Calculated properties

An O atom (bonded to 1 In, 1 Ga and 2 Zn; 3.25 Å from the defect) at an O vacancy (charge 0; the missing O was bonded to 1 In, 1 Ga and 2 Zn; nearest metals Ga at 1.5 Å, Zn at 1.8 Å, In at 2.3 Å, Zn at 2.6 Å and Ga at 3.4 Å) in a-InGaZnO$_4$ (cooling rate 270 K/ps) was studied in r²SCAN (remark: not checked against measurements; a learned potential made the glass; the structure isn't a minimum in HSE06; includes a lasting rearrangement of the glass; with the core hole its sign may differ), where its O 1s binding energy shift without final-state effects, relative to the O average in the defect-free film equals -0.24 eV and its initial-state O 1s core-level binding energy shift relative to the same atom in the defect-free structure equals -0.55 eV.
As on Si's site next to interstitial O in α-quartz SiO2 (P3221) (charge 0, spin 1/2, about C1 symmetry, nucleus: Si with 4 O at 1.61 to 1.62 Å, 3.02 Å from the atom with the most spin) was studied in DD-PBE0 on HSE06 geometries, where its ∫(ρ↑ − ρ↓) dV over the atom's Voronoi cell equals 0.000 electrons.